Within HLE17, MgHgPbSiP4 (space group I-4) is found to have a harmonic mean of the directional hole effective masses of 0.325 m₀.

WSTe (space group Pm) was studied in WC, where its harmonic mean of the directional hole effective masses equals 1.434 m₀.

Within HISS+SOC, LaYSc2O6 (space group Pmn2_1) (remark: doubtful) is found to have a harmonic mean of the directional hole effective masses of 1.056 m₀.

Within TASK, P2WO8 (space group P-3m1) (remark: doubtful) is found to have a harmonic mean of the directional hole effective masses of 6.688 m₀.

Within r2SCAN, La2ZnPtO6 (space group R-3) is found to have a harmonic mean of the directional hole effective masses of 1.929 m₀.

LaBS3 (space group P2_1/m) was studied in r2SCAN, where its harmonic mean of the directional hole effective masses equals 0.570 m₀.

Within vdW-DF, YGaN2 (space group P3m1) (remark: doubtful) is found to have a harmonic mean of the directional hole effective masses of 1.676 m₀.

MgCdSn2O6 (space group R3) was studied in HSE06, where its harmonic mean of the directional hole effective masses equals 2.254 m₀ and its formation energy referenced to the R-3 phases of CdSnO3 and MgSnO3 equals 10.20 meV atom⁻¹.

Pd2Ge2S4TeSe (space group Cm) was studied in rev-vdW-DF2, where its harmonic mean of the directional hole effective masses equals 0.949 m₀ and its formation energy referenced to the C2/m phases of PdGeS2Se and PdGeS2Te equals 2.243 meV atom⁻¹.

GaB4As2P2Sb (space group P1) was studied in HSE06, where its harmonic mean of the directional hole effective masses equals 0.257 m₀ and its formation energy referenced to the I-4 phases of GaB4P4Sb and GaB4As4Sb equals 2.878 meV atom⁻¹.

Within r2SCAN-L, Zr2TiS6 (space group C2/m) is found to have a harmonic mean of the directional hole effective masses of 0.366 m₀.

Within r2SCAN, In3AlSbAs3 (space group Amm2) (remark: doubtful: the gap is so narrow that the bands may be inverted) is found to have a harmonic mean of the directional hole effective masses of 0.077 m₀.

Within r2SCAN, LiNbO3-type ZnGeO3 (space group R3c) is found to have a harmonic mean of the directional hole effective masses of 2.458 m₀.

Within r2SCAN, ordered K0.5Na0.5C (space group Pnma) is found to have a harmonic mean of the directional hole effective masses of 1.992 m₀.

Within r2SCAN, YRhZn3Cd (space group R3m) (remark: doubtful: the gap is so narrow that the bands may be inverted) is found to have a harmonic mean of the directional hole effective masses of 0.130 m₀.

Within rev-vdW-DF2, ordered MoSe0.5Te1.5 (space group C2/m) is found to have a harmonic mean of the directional hole effective masses of 2.603 m₀.